DFT results

At the PBEsol level, the (11-20) surface of AcCsSSe [R3m] (4.5 Å film) shows an E_vac − E_CBM of 2.11 eV.
At the TASK level, a two-dimensional crystal of SiC (silicon carbide) shows an E_vac − E_CBM of 1.66 eV.
At the LDA level, a sheet of SiS [Cmc21] (4 layers) (remark: doubtful: the cells may differ in a second way, such as a distortion that only some of them made, so their differences needn't come from the stated change) shows an E_vac − E_CBM of 4.96 eV.
At the TASK level, the (101) surface of ZrGeO4 [I41/a] (13.3 Å film) shows an E_vac − E_CBM of 1.41 eV.
At the r²SCAN level, the (11-20) surface of SrSbAsO6 [P312] (10.2 Å film) shows an E_vac − E_CBM of 4.45 eV.
At the LDA level, the (11-20) surface of ordered Cd0.6Zn0.4S0.4Te0.6 [R3m] (6.4 Å film) shows an E_vac − E_CBM of 4.05 eV.
At the LDA level, a sheet of CaBiBS4 [C2/m] (2 layers) shows an E_vac − E_CBM of 4.18 eV.
According to r²SCAN, the (100) surface of Tl2CaBr4 [C2/m] (18.3 Å film) has an E_vac − E_CBM of 2.65 eV.
According to HISS, the (11-20) surface of ordered Cs0.5Rb0.5ZnP [P-3m1] (8.1 Å film) has an E_vac − E_CBM of 1.65 eV.
According to r2SCAN+D3(BJ), a two-dimensional crystal of BiSc2SbTe6 [Cm] (2 layers) (remark: doubtful) has an E_vac − E_CBM of 4.47 eV.
According to r2SCAN+rVV10, the (11-20) surface of SnSrS3 [R-3] (6.8 Å film) has an E_vac − E_CBM of 4.40 eV.
At the optB88-vdW level, the (11-20) surface of Pb4GeTe5 [R-3m] (8.9 Å film) shows an E_vac − E_CBM of 3.94 eV.